Formula & Space group & System & Theory & Remark & Result \\
\hline
Ba3Sr4O7 & Immm & - & hybrid DFT (HSE06) & - & static εr 38 \\
La2CoSb4 & P-4m2 & - & r²SCAN, from the Fermi surface & - & direction-averaged plasma frequency 3.70 eV \\
InSiTe3 & R-3 & - & HSE06+D3 & - & heat of formation -0.3 eV atom⁻¹ \\
CaRhP & P213 & - & G₀W₀@r²SCAN & - & G0W0 quasiparticle lifetime of electrons 2 eV above the Fermi level 8.4 fs; inelastic mean free path (IMFP) of 2 eV electrons from G₀W₀ 2.2 nm; inelastic mean free path (IMFP) of 5 eV electrons from G₀W₀ 0.5 nm; quasihole lifetime at 2 eV from one-shot GW 6.0 fs; hole λ_inel (2 eV, G₀W₀) 0.7 nm \\
Pr2Cu2Sn3 & Cmcm & - & DFT (r2SCAN) & - & λ⟨ω²⟩ 45.4 meV²; r2SCAN logarithmically averaged phonon energy ħω_log 10.6 meV \\
Ni3Pt2B2 & C2/m & - & DFT (r2SCAN) & - & ρ 13.33 g/cm3; energy relative to competing phases 35 meV per atom; atomization energy per atom 5.62 eV atom⁻¹; electronic DOS g(EF) 0.42 per eV per atom \\
AgMg2GaSe4 & Pmn21 & - & Meep, on r²SCAN with the gap of HSE06 & - & zone efficiency of a planar lens at 532 nm 60.1 % \\
SrZn & Pnma & - & r²SCAN+rVV10 & the magnetic order is undecided & maximum local magnetic moment 0.02 Bohr magnetons; spontaneous magnetization 0.02 T; absolute spin polarisation at the Fermi level 4 % \\
ScCoGa5 & P4/mmm & (113) surface, no spin & DFT (r2SCAN) & - & work function 4.3 eV \\
wollastonite (CaSiO3) & P-1 & - & a photodiode's simulation (drift-diffusion, with HSE06's gap and AMSET on r²SCAN's bands) & for evenly absorbed light, since the calculation absorbs none & photodiode f_3dB 0.16 GHz; J_sat 29.5 A/cm² \\
Ba3Lu4O9 & R3 & - & DFT (r2SCAN) & - & static εr 29 \\
MgSnN2(210) slab & Pna21 & - & DFT (r2SCAN) & may be polar & surface formation energy 1.9 J/m^2 \\